DD-r2SCAN predicts that a Si-on-Hf substitution (SiHf) in monoclinic hafnium oxide (P21/c) (total magnetic moment 0 μB for q = 0 and 1 μB for q = -1, metastable configuration at q = 0) (remark: such values missed their lab check) has an optical ionization energy (vertical) for electron detrapping from charge -1 of 3.71 eV.

r2SCAN gives a C-on-O substitution (CO) in beta-gallium oxide (O site with Ga coordination number 4 and average bond distance 2.01 Å, supercell moment 1 μB for charge -1, 0 μB for charge -2, metastable atomic arrangement for charge -1) (remark: such energies were too low in their lab check) an optical ionization energy (vertical) for electron detrapping from charge -2 of 1.47 eV.

HISS gives a substitutional N atom (NSi) in silicon (Si) (total magnetic moment 1 μB for q = 0 and 0 μB for q = -1) (remark: such values missed their lab check) an optical ionization energy (vertical) for electron detrapping from charge -1 of 0.48 eV and a vertical emission energy for radiative capture of a hole by the defect in charge state -1 of 0.94 eV.

DD-r2SCAN gives Sn on In's site next to a vacancy of O in InGaZnO4 (P2/m) (with its cations ordered, on the In site with 6 O neighbours at a mean 2.19 Å and the O site with 1 Ga + 3 In neighbours at a mean 2.15 Å, net spin 0 μB at charge +3 and 1 μB at charge +2, in a metastable form at charge +2) (remark: one charge is never the lowest (negative U); the pair isn't bound at some charges; such values missed their lab check) an optical ionization energy (vertical) for electron detrapping from charge +2 of 2.32 eV and a vertical emission energy for radiative capture of a hole by the defect in charge state +2 of 1.77 eV.

HSE06 predicts that a H–As defect pair (H_i–As_Si) in α-quartz silica (total magnetic moment 0 μB for q = 0 and 1 μB for q = -1) (remark: it has rearranged away from the named sites; one charge is never the lowest (negative U); such energies were too low in their lab check) has an optical ionization energy (vertical) for electron detrapping from charge -1 of 3.47 eV and a vertical emission energy for radiative capture of a hole by the defect in charge state -1 of 4.35 eV.

r2SCAN gives Se on N's site in beta-Si3N4 (P63/m) (on the N site with 3 Si neighbours at a mean 1.74 Å, net spin 0 μB at charge +1 and 1 μB at charge 0, in a metastable form at charge 0) (remark: one charge is never the lowest (negative U); such energies were too low in their lab check) an optical ionization energy (vertical) for electron detrapping from charge 0 of 2.85 eV and a vertical emission energy for radiative capture of a hole by the defect in charge state 0 of 2.13 eV.

HSE06 gives a Ni-on-In substitution (NiIn) in cubic indium oxide (In sublattice position coordinated by 6 O atoms, mean separation 2.18 Å, total spin magnetization 0 μB (charge state +1), 1 μB (charge state 0)) (remark: a lower electronic state was found; the host also self-traps holes; such energies were too low in their lab check) a vertical photoionisation energy for hole release from charge state +1 of 2.13 eV.

HISS gives a Ru-on-Zr substitution (RuZr) in m-zirconia (total magnetic moment 2 μB for q = +2 and 3 μB for q = +1) (remark: the spin is unsure; a lower electronic state was found; the host also self-traps holes; such values missed their lab check) a vertical photoionisation energy for hole release from charge state +2 of 2.32 eV.

DD-r2SCAN gives Cl on C's site next to a vacancy of C in 4H-SiC (P63mc) (on the hexagonal site of C and the hexagonal site of C, net spin 1 μB at charge 0 and 0 μB at charge -1) (remark: such values missed their lab check) an optical ionization energy (vertical) for electron detrapping from charge -1 of 1.09 eV, a vertical emission energy for radiative capture of a hole by the defect in charge state -1 of 2.42 eV and a vertical photoionisation energy for hole release from charge state 0 of 3.46 eV.

r2SCAN predicts that a Br-on-O substitution (BrO) in α-alumina (R-3c) (total magnetic moment 1 μB for q = 0 and 0 μB for q = -1) (remark: one charge is never the lowest (negative U); such energies were too low in their lab check) has an optical ionization energy (vertical) for electron detrapping from charge -1 of 2.34 eV and a vertical emission energy for radiative capture of a hole by the defect in charge state -1 of 4.81 eV.

r2SCAN predicts that a Cr-on-Ga substitution (CrGa) in gallium nitride (GaN) (total magnetic moment 3 μB for q = 0 and 4 μB for q = -1) (remark: one charge would lose its carrier to a band; such energies were too low in their lab check) has an optical ionization energy (vertical) for electron detrapping from charge -1 of 0.25 eV and a vertical emission energy for radiative capture of a hole by the defect in charge state -1 of 2.12 eV.

HISS gives W on Hf's site in HfZrO4 (Pc) (net spin 3 μB at charge -1 and 2 μB at charge -2) (remark: one charge is never the lowest (negative U); such values missed their lab check) an optical ionization energy (vertical) for electron detrapping from charge -2 of 1.86 eV.

DD-r2SCAN gives Ge on Al's site in wurtzite AlN (P63mc) (net spin 0 μB at charge +1 and 1 μB at charge 0) (remark: one charge is never the lowest (negative U); such values missed their lab check) an optical ionization energy (vertical) for electron detrapping from charge 0 of 2.53 eV and a vertical emission energy for radiative capture of a hole by the defect in charge state 0 of 4.11 eV.

HISS gives a substitutional Sb atom (SbC) in cubic diamond (carbon) (total magnetic moment 0 μB for q = +1 and 1 μB for q = 0) (remark: such values missed their lab check) an optical ionization energy (vertical) for electron detrapping from charge 0 of 0.52 eV and a vertical emission energy for radiative capture of a hole by the defect in charge state 0 of 5.50 eV.

HISS predicts that an O monovacancy (VO) in sinoite (disilicon dinitride oxide) (total magnetic moment 0 μB for q = 0 and 1 μB for q = -1) (remark: such values missed their lab check) has an optical ionization energy (vertical) for electron detrapping from charge -1 of 2.17 eV, a vertical emission energy for radiative capture of a hole by the defect in charge state -1 of 5.25 eV and a vertical photoionisation energy for hole release from charge state 0 of 7.42 eV.